DFT results

At the TASK level, B6P2AsSb3 (P3m1) shows a harmonic mean of the directional hole effective masses of 0.225 m₀. According to DFT-LDA, Mg4SiGeO8 (P3m1) has a harmonic mean of the directional hole effective masses of 3.663 m₀. According to DFT (PBEsol), Ag2ScAlO4 (P-6m2) (2 + 2 superlattice) (remark: doubtful) has a harmonic mean of the directional hole effective masses of 1.471 m₀. At the DFT-LDA level, La2CN2O2 (P-3m1) (remark: doubtful) shows a harmonic mean of the directional hole effective masses of 1.779 m₀. According to BLYP, Rb2BiSbO4 (C2) has a harmonic mean of the directional hole effective masses of 2.282 m₀. According to rMS-RPBEl, LuAuOSe (Cmme) has a harmonic mean of the directional hole effective masses of 0.218 m₀. According to r2SCAN meta-GGA, RbNaZn2P2 (P4mm) (remark: doubtful) has a harmonic mean of the directional hole effective masses of 0.497 m₀. According to r2SCAN meta-GGA, NaLiH2S2 (C2) has a harmonic mean of the directional hole effective masses of 1.540 m₀. According to optPBE-vdW, Pb2AlNbO6 (lead aluminum niobium oxide) (I4/m) (remark: doubtful) has a harmonic mean of the directional hole effective masses of 0.470 m₀. According to DFT (PBEsol), Mg5STe4 (R3m) has a harmonic mean of the directional hole effective masses of 0.473 m₀. According to r2SCAN+D3(BJ), SrGaTaO5 (strontium gallium tantalum oxide) (C2/c) has a harmonic mean of the directional hole effective masses of 2.578 m₀. At the r2SCAN+rVV10 level, Tl2SeSO5 (P1) shows a harmonic mean of the directional hole effective masses of 1.318 m₀. At the DFT-LDA level, Al5P2AsBi2 (I-4m2) (remark: doubtful) shows a harmonic mean of the directional hole effective masses of 0.190 m₀. At the WC level, SnGeSi2O8 (Immm) shows a harmonic mean of the directional hole effective masses of 1.393 m₀. According to r2SCAN meta-GGA, antiperovskite K3OBr has a harmonic mean of the directional hole effective masses of 1.360 m₀. At the TASK level, Sb3AlSe2S2Te2 (Cm) shows a harmonic mean of the directional hole effective masses of 0.480 m₀.